Simulation summary

harmonic transition-state theory on RPBE//rev-vdW-DF2 gives the CH3CH(CH3)OH* → CH3CH(CH3)O* + H* step on the (0001) facet of Ru precovered with 1.3 DMPD per nm² (1.59 nm² cell, dmpd: 2,4-dimethylpentadienyl) (remark: may be too fast, as any rise to the separated fragments isn't counted; the reactant is unbound in this method, so this means little) a log10 k_f(200 °C) in s⁻¹ of 7.2, a log10 k_f(300 °C) in s⁻¹ of 8.1 and a log10 k_f(400 °C) in s⁻¹ of 8.9.